First-principles data

compound  space group  functional  formation enthalpy [eV atom⁻¹]
Sr4As  Pm-3m  DFT (PBEsol)  -0.47